Simulation summary

## orthorhombic B7ReY3 (Cmcm, No. 63)
r2SCAN meta-GGA results
ρλ along the worst axis: 47.4 ×10⁻¹⁶ Ω m²

## orthorhombic Cl2FeH2 (Cccm, No. 66)
r2SCAN+U+rVV10 results
mean combined spin moment of each Fe atom and the polarization it induces: 4 μ_B

## La2FeAgN (P4/mmm)
r2SCAN meta-GGA results
reflectance trough wavelength: 670 nm
reflectivity at the dip wavelength: 45 %

## rhombohedral B3Ir3Pt (R-3, No. 148)
r2SCAN meta-GGA results
plasma frequency ω_p: 3.41 eV
rms electron group velocity at E_F: 4.52 ×10⁵ m/s
ρλ: 20.5 ×10⁻¹⁶ Ω m²
minimum unscreened plasma frequency: 2.31 eV
highest plasma frequency ω_p in any direction: 3.85 eV
product of resistivity and electron mean free path along the most favourable axis: 16.3 ×10⁻¹⁶ Ω m²